{"formula": "freestanding anatase (I41/amd) TiO2 (101) slab with 6 cation layers", "case": "2×1 cell, bare, 1 Ce_Ti per 39 Å² cell, dopants in the second cation layer", "xc": "r²SCAN on r²SCAN+rVV10 geometries", "remark": "not checked against measurements", "solution energy (taking up fluorite CeO2 and giving off rutile TiO2) [eV per Ce]": 1.985, "doping-induced shift of the dopant-side vacuum level relative to the far-side vacuum level [eV]": 0.00}